Within DFT (PBEsol), Ni3In2Sn (R32) is found to have a transverse speed of sound in a polycrystal of 2.024 km/s and an elastic Debye temperature of 264.3 K. Within PET-OMat-S (machine-learned potential), Hf₃ZrTa₄N₄ (I4mm, tetragonal) is found to have a transverse speed of sound in a polycrystal of 2.756 km/s and an elastic Debye temperature of 377.3 K. Within MACE-MPA-0 (machine-learned potential), Rh₃PdPt₂O₆ (C2/m, monoclinic) is found to have a transverse speed of sound in a polycrystal of 1.958 km/s and an elastic Debye temperature of 283.9 K. MgCdHgS₃ (Imm2, orthorhombic) was studied in DFT (PBEsol), where its transverse speed of sound in a polycrystal equals 1.849 km/s and its elastic Debye temperature equals 214.7 K. Li₃Cu (Pmm2, orthorhombic) was studied in HSE06 hybrid DFT, where its transverse speed of sound in a polycrystal equals 1.883 km/s and its elastic Debye temperature equals 252.8 K. Cd₂SnSiAsSb₃ (P1, triclinic) was studied in DFT (PBEsol), where its transverse speed of sound in a polycrystal equals 1.974 km/s and its elastic Debye temperature equals 210.7 K. Al₆PAs₅ (P3m1, trigonal) was studied in DFT (PBEsol), where its transverse speed of sound in a polycrystal equals 3.344 km/s and its elastic Debye temperature equals 393.2 K. Li₂AgAl₃Te₆ (P31m, trigonal) was studied in PET-OMAD-S (machine-learned potential), where its transverse speed of sound in a polycrystal equals 1.525 km/s and its elastic Debye temperature equals 172.6 K. Within MACE-MPA-0 (machine-learned potential), MoWIrNi (Fmmm, orthorhombic) is found to have a transverse speed of sound in a polycrystal of 2.791 km/s and an elastic Debye temperature of 384.6 K. Within DFT (PBEsol), NaAlSeS (C2, monoclinic) is found to have a transverse speed of sound in a polycrystal of 2.155 km/s and an elastic Debye temperature of 250.9 K. Sr5Mg3Ge4 (P-43m) was studied in DFT (PBEsol), where its transverse speed of sound in a polycrystal equals 1.948 km/s and its elastic Debye temperature equals 208.5 K. Sr2YInAg2Se6 (Cm) was studied in DFT (PBEsol), where its transverse speed of sound in a polycrystal equals 1.948 km/s and its elastic Debye temperature equals 222.7 K. B₄PAsSb₂ (Pmm2, orthorhombic) was studied in DFT (PBEsol), where its transverse speed of sound in a polycrystal equals 4.435 km/s and its elastic Debye temperature equals 588.6 K. Within DFT (PBEsol), GaAl2PAs2 (I-4m2) is found to have a transverse speed of sound in a polycrystal of 3.340 km/s and an elastic Debye temperature of 394.7 K. Within r2SCAN meta-GGA, Mg₂AsN₃ (Cmc2₁, orthorhombic) is found to have a transverse speed of sound in a polycrystal of 4.506 km/s and an elastic Debye temperature of 652.9 K. Ag₈Te₃Se (P1, triclinic) was studied in DFT (PBEsol), where its transverse speed of sound in a polycrystal equals 1.164 km/s and its elastic Debye temperature equals 141.6 K.